{"formula": "CoAgAl", "sg": "P3m1", "xc": "EAM (force field)", "shear modulus (Hill average) [GPa]": 40.47, "Young's modulus (Hill average) [GPa]": 108.3, "elastic constant C11 [GPa]": 190.5, "elastic constant C12 [GPa]": 92.57, "elastic constant C13 [GPa]": 75.04, "elastic constant C33 [GPa]": 150.1}
{"formula": "ZrTe2", "sg": "R-3m", "xc": "r²SCAN+D3(BJ)", "volume [Å³ per atom]": 32.0}
{"formula": "Ge2Sn3ZnO6", "sg": "P4mm", "case": "at 2 GPa", "xc": "HSE06", "electron effective mass [electron masses]": 0.33}
{"formula": "V3PO7", "sg": "R3m", "case": "UUD spin structure", "xc": "PBEsol", "magnetic moment [μB per atom]": 0.18}